Calculated properties

Within HSEsol, TaW2Ti (Imm2, #44) (at the lattice parameters of TaW2Mo) is found to have a computed band gap of 0.00 eV.

Within r2SCAN, LaAu2Zn2 (I4/mmm, #139) (uniaxial strain ε = +1% along [001]) is found to have a volume of 20.9 Å³/atom.

NiSe2 (P-3m1) was studied in rVV10, where its density of states within about 0.2 eV of the Fermi level equals 0.502 states/eV per atom and its mean Fermi velocity equals 4.683 10⁵ m/s.

SnGe3S2Se2 (R3m, #160) (-1.5% isotropic strain within the (0001) plane) was studied in LDA, where its energy relative to the unstrained cell equals 3.192 meV/atom and its mean in-plane stress, positive in tension equals -1.597 GPa.

Within r2SCAN, HfTiNbSn (P4mm, #99) is found to have a formation energy of -0.28 eV/atom.

Within r2SCAN, Na2PbGeTe4 (I-42m) (remark: doubtful) is found to have a static dielectric constant of 22.9.

Within HSE06, Al5AsSb4 (R3m) is found to have a computed smallest direct gap of 1.067 eV and a hole mass (harmonic mean over directions) of 0.215 m_e.

Si2Se2SO (C2) was studied in r2SCAN, where its volume equals 22.6 Å³/atom.